Computed values

DFT (r2SCAN) predicts that the (010) surface of SiO2 (Pna21) (17.8 Å film) has a surface energy of 2.16 J/m². Measurements on SiO2 (phase not stated) find a mean surface energy of 0.287 J/m² (surface free energy in vacuo).

r2SCAN+rVV10 predicts that CaAg (100) (Cmcm, #63) (6.2 Å film) (remark: doubtful: it includes the strain energy of another functional's geometry) has a surface energy of 0.84 J/m².

SevenNet-l3i5 (machine-learned potential) predicts that gamma-TiCu (100) (9.4 Å film) has a surface energy of 1.86 J/m².

PET-OMat-S (machine-learned potential) gives tetragonal hafnium(IV) oxide (100) (5.3 Å film) a surface energy of 1.76 J/m².

DFT (PBEsol) predicts that the (010) surface of Hf2V2CN3 (C2/m) (7.7 Å film) has a surface energy of 2.84 J/m².

optB86b-vdW gives the (010) surface of C54 TiSi2 (Fddd) (10.2 Å film) (remark: doubtful: it includes the strain energy of another functional's geometry) a surface energy of 2.20 J/m².

WC predicts that oP10-iron tetraboride (010) (7.9 Å film) (remark: doubtful: it includes the strain energy of another functional's geometry) has a surface energy of 3.81 J/m².

DFT (LDA) predicts that SrCuNiAs2 (100) (I-4m2, #119) (6.2 Å film) (remark: doubtful: it includes the strain energy of another functional's geometry) has a surface energy of 1.15 J/m².

MACE-MPA-0 (machine-learned potential) predicts that Y2Sc3N5 (100) (C2/m, #12) (4.7 Å film) has a surface energy of 2.60 J/m².

SCAN gives L12 Pd3Sn (111) (13.8 Å film) (remark: doubtful: it includes the strain energy of another functional's geometry) a surface energy of 1.32 J/m².

DFT (LDA) predicts that the (010) surface of GaAlSb2 (Cm) (8.8 Å film) (remark: doubtful: it includes the strain energy of another functional's geometry) has a surface energy of 0.69 J/m².

MACE-MPA-0+D3(BJ) (machine-learned potential) predicts that rutile titanium(IV) oxide (110) (12.9 Å film) has a surface energy of 0.70 J/m². Measurements on TiO2 (rutile, P42/mnm) find a mean surface energy of 2.2 J/m² (calorimetry).

DFT (LDA) predicts that hafnium zirconate (010) (P2_1/m, #11) (5.4 Å film) (remark: doubtful: it includes the strain energy of another functional's geometry) has a surface energy of 2.15 J/m².

DFT (PBEsol) gives SrNi2As2 (101) (I4/mmm, #139) (7.6 Å film) a surface energy of 0.88 J/m².

DFT (PBE) gives PtPdGe2 (010) (P2_1/m, #11) (7.3 Å film) (remark: doubtful: it includes the strain energy of another functional's geometry) a surface energy of 1.14 J/m².

DFT (r2SCAN) predicts that the (001) surface of LiGaO2 (I41/amd) (6.4 Å film) (remark: doubtful: it includes the strain energy of another functional's geometry) has a surface energy of 1.25 J/m².

PET-MAD-S 1.6 (machine-learned potential) predicts that the (11-20) surface of HfZrCN (P3m1) (6.4 Å film) has a surface energy of 2.93 J/m².

SevenNet-l3i5 (machine-learned potential) predicts that SnGeSiN4 (010) (P2_1/m, #11) (4.7 Å film) has a surface energy of 1.79 J/m².

PET-OMat-S (machine-learned potential) gives scheelite-type lead tungsten oxide (001) (12.2 Å film) a surface energy of 0.22 J/m².

DFT (PBE) gives RuPt4 (001) (Immm, #71) (6.9 Å film) (remark: doubtful: it includes the strain energy of another functional's geometry) a surface energy of 1.78 J/m².

DFT (PBE) gives tetragonal silver gallium disulfide (110) (5.9 Å film) (remark: doubtful: it includes the strain energy of another functional's geometry) a surface energy of 0.33 J/m².

SevenNet-l3i5+D3(BJ) (machine-learned potential) gives the (110) surface of zinc-blende GaAs (F-43m) (10.1 Å film) a surface energy of 0.81 J/m². Experimentally, it has a surface energy of 0.76 J/m² ((110) face, fracture surface energy).

PET-MAD-S 1.6 (machine-learned potential) gives MgCd2HgSe4 (010) (Cm, #8) (8.6 Å film) a surface energy of 0.36 J/m².

DFT (PBEsol) predicts that thorium dodecaboride (001) (Fm-3m, #225) (3.8 Å film) has a surface energy of 3.57 J/m².